Calculated properties

r2SCAN predicts that the CoIrSc2(110) surface (space group Fm-3m) (6.7 Å slab) has an average nearest-neighbor distance of 2.704 Å, a geometric slab thickness excluding atomic radii of 4.566 Å and a shortest interatomic contact of 2.645 Å. mBEEF gives TiZrB (space group Cm) an average DOS within approximately ±0.4 eV of the Fermi level of 0.759 states/eV per atom and an energy of mixing ΔE_mix (reference states: Zr2B and Ti2B, both in space group C2/m) of 53.38 meV atom⁻¹. LDA predicts that the CaCs2Cl2I2(100) surface (space group I4/mmm) (13.5 Å slab) (remark: doubtful: it includes the strain energy of another functional's geometry) has a γ_surf of 0.25 J m-2. PET-MAD-S 1.6 (machine-learned potential) predicts that a Pb-on-Cu substitution (Pb_Cu) in Cu2GeS3 (space group Imm2) (sublattice concentration 1/10) has a ΔE_sub of 1.22 eV. r2SCAN predicts that ordered Ba2Zn0.75Hg0.25As0.5P1.5 (space group P1) (remark: doubtful: it includes the strain energy of another functional's geometry) has a formation energy per atom of -1.06 eV per atom. HSE12 gives AgPb2ClBr4 (space group C2/m) a theoretical band gap of 3.35 eV. rMS-RPBEl gives the RhZnYGe2(100) surface (space group I-4m2) (6.0 Å slab) (remark: doubtful) an average DOS within approximately ±0.2 eV of the Fermi level of 0.537 states/eV per atom. MACE-MPA-0 (machine-learned potential) predicts that AlMn5Nb4 (space group P4/mmm) has a minimum optical phonon frequency ω_min at the Γ point (imaginary modes negative) of 63.92 cm-1. HISS predicts that the Al4AgYGe2(11-20) surface (space group R-3m) (8.4 Å slab) has a theoretical band gap of 0.00 eV. r2SCAN+rVV10 gives Sr2AlNbO6 (space group Fm-3m) a theoretical largest gap near E_F of 3.498 eV and a theoretical E_LUMO − E_HOMO of 3.498 eV. HSE06 gives a Cl-on-Te substitution (Cl_Te) (next to 2 Ba, 1 Ca and 3 Sr) in ordered Ba0.25Sr0.5Ca0.25Te (space group P2/m) (sublattice concentration 1/16) (remark: doubtful: it includes the strain energy of another functional's geometry) a ΔE_sub of 0.17 eV. PBEsol predicts that the (11-20) surface of Ba2PI (space group R-3m) (7.0 Å film) has a γ_surf of 0.59 J m-2.